First-principles data

| Formula | Symmetry | System | Theory | Remark | Result | expt. |
|---|---|---|---|---|---|---|
| Janus SnSSe | P3m1 | - | PBE+D3(BJ) | - | cell volume per atom 24.0 Å^3/atom | - |
| Pb₃ZrTi₂O₉ | Pmm2, no. 25 | +2% biaxial strain in the (001) plane | r²SCAN | doubtful | direction-averaged hole mass m_h (harmonic mean) 0.572 m_0 | - |
| Ga₅AlN₆ | Cm, no. 8 | - | GGA-PBEsol | - | length of lattice vector a 10.50 Å; lattice parameter b 3.166 Å; c-axis length 8.948 Å; ρ_calc 5.673 g/cm³; mean nearest-neighbor separation 1.927 Å; interaxial angle β in the conventional cell 115.2 ° | - |
| W4MoN5 | P-6m2 | -1% biaxial strain in the (0001) plane | GGA-PBEsol | - | lattice strain perpendicular to the (0001) planes 0.690 % | - |
| InTaO₄ | Cmmm, no. 65 | -1% biaxial strain in the (100) plane | GGA-PBE | - | E_strained − E_unstrained 3.561 meV atom⁻¹; half-trace of the in-plane stress tensor (compression negative) -4.210 GPa | - |
| YAlO₃ | R3̄c, no. 167 | -0.5% biaxial strain in the (0001) plane | rev-vdW-DF2 | - | computed band gap E_g 5.17 eV | - |
| SbSI | Pnma, no. 62 | +3% shear strain between [010] and [100] | HSE06@PBE | - | computed lowest direct bandgap 2.318 eV | unstrained SbSI (paraelectric, Pnma): smallest direct gap = 1.88 eV (along c, 298 K, E parallel to c, absorption edge) |
| NbP | P6̄m2, no. 187 | - | GGA-PBEsol | - | longitudinal wave speed c_L in a polycrystal 7.387 km s⁻¹; transverse acoustic velocity v_T in polycrystalline form 4.267 km s⁻¹; Debye temperature from elastic wave velocities 564.8 K | - |
| In2TeSe | - | sheet, +2% biaxial strain in its plane | HSE06@PBE | doubtful | valence band maximum below the vacuum level 5.81 eV | - |
| K₂RuCl₃Br₃ | R3m, no. 160 | +2% biaxial strain in the (0001) plane | GGA-PBE | - | cell volume per atom 30.7 Å^3/atom | - |
| PbZnS₂ | P3m1, no. 156 | - | MACE-MPA-0 (machine-learned potential) | - | lowest zone-center optical phonon frequency (negative if imaginary) 30.82 1/cm | - |
| HgI₂ | - | sheet | HSE | - | valence band maximum below the vacuum level 7.08 eV | - |